crystal & space group & system & theory & remark & ΔE$_{f}$ [eV] \\
\hline
Al7 Ca1 Cu2 La2 & C2/m, #12 & neutral copper-on-lanthanum antisite defect, 36-atom cell, μ$_{i}$ = μ$_{i}$(pure element) & r2SCAN+rVV10 & - & 2.35 \\
S3 Sn2 Tl2 & C2/c, #15 & neutral vacancy on the sulfur sublattice (2-fold site), 28-atom cell, μ$_{i}$ = μ$_{i}$(pure element) & r2SCAN+SOC & doubtful: it includes the strain energy of another functional's geometry & 2.20 \\
RbYTl2Cl6 & R3 & neutral Tl vacancy (site 2 of 2), 30-atom cell, from the pure elements & r2SCAN & doubtful: it includes the strain energy of another functional's geometry & 2.90 \\
As1 Ga3 Pt4 Sr2 & C222, #21 & neutral vacancy on the gallium sublattice (5-fold site), 30-atom cell, μ$_{i}$ = μ$_{i}$(pure element) & PBEsol & - & 2.11 \\
Cu1 Mg7 O8 & P4/mmm, #123 & neutral vacancy on the magnesium sublattice (site 1 of 4), 32-atom cell, μ$_{i}$ = μ$_{i}$(pure element) & HSE06 & doubtful: it includes the strain energy of another functional's geometry & 5.42 \\
Al1 B1 N1 P1 & R3m, #160 & neutral vacancy on the phosphorus sublattice, 64-atom cell, μ$_{i}$ = μ$_{i}$(pure element) & r2SCAN+D3(BJ) & - & 5.09 \\
Cl4 Li1 Tl1 & C2/m, #12 & neutral vacancy on the chlorine sublattice (next to 2 Li and 1 Tl), 36-atom cell, μ$_{i}$ = μ$_{i}$(pure element) & HSE06+D3(BJ) & doubtful: it includes the strain energy of another functional's geometry & 1.86 \\
B1 Pt2 & Fddd, #70 & neutral vacancy on the platinum sublattice, B-rich environment, 24 atoms per supercell & LDA & doubtful: it includes the strain energy of another functional's geometry & 1.75 \\
As1 In6 P2 Sb3 & Pmm2, #25 & neutral vacancy on the phosphorus sublattice (site 1 of 2), 24-atom cell, μ$_{i}$ = μ$_{i}$(pure element) & MACE-MPA-0+D3(BJ) (machine-learned potential) & - & 1.58 \\
Cu9Al4 & P-43m & neutral Al vacancy (11-fold site), 52-atom cell, Al-rich & LDA & doubtful & 2.91 \\
Ba3 O4 Pt1 & I4/mmm, #139 & neutral vacancy on the barium sublattice (4-fold site), 32-atom cell, μ$_{i}$ = μ$_{i}$(pure element) & r2SCAN & doubtful: two programs disagree under PBEsol & 3.99 \\
C1 Ge5 Si5 Sn1 & Pmm2, #25 & neutral carbon-on-tin antisite defect, 48-atom cell, μ$_{i}$ = μ$_{i}$(pure element) & PBEsol & - & 1.41 \\